formula  case  functional  remark  core-level C 1s binding-energy shift (relative to C bonded to 3 H and N in gaseous Sb(NMe2)3) [eV]
hydroxyl-covered monoclinic HfO2(-111) with OH densities of 2.3 nm⁻² (terminal) and 2.3 nm⁻² (bridging)  C atom (in C4H12N2Sb; bonded to 3 H and N; 1.2 Å above the adsorbate-free surface's top heavy atom) of the adsorbed product of the step O-H* + Sb(NMe2)3 → O-Sb(NMe2)2* + HNMe2, adsorbed at an areal density of 0.76/nm²  HSE06 ΔSCF on r²SCAN+rVV10 geometries  not checked against measurements; the product may have lower forms; less sure, as electrons probably drifted into a level that the hole pulls down  -0.48